First-principles data

We ran r2SCAN+rVV10 on BaSr2Cu [R3m] and found that its density of states within about 0.4 eV of the Fermi energy is 0.997 states/eV per atom.